First-principles data

DFT (r2SCAN) run on LiSm2Rh2 (Immm) finished: volume = 20 Å^3/atom
DFT (r2SCAN) run on Fe2CoAl (Immm) finished: volume = 12 Å^3/atom
DFT (r2SCAN) run on RaBa3N2F2 (Cm) finished: volume = 24 Å^3/atom
DFT (r2SCAN) run on Ti3Te2 (I4/mmm) finished: volume = 23 Å^3/atom
r²SCAN+rVV10 run on In3AlSb4 (P-43m) finished: volume = 33 Å^3/atom
DFT (r2SCAN) run on MgBe2Te3 (Cmc21) finished: volume = 26 Å^3/atom
DFT (r2SCAN) run on CaTeF6 (Fm-3m) finished: volume = 20 Å^3/atom
r²SCAN+rVV10 run on Ag2SnTeSe2 (Cc) finished: volume = 29 Å^3/atom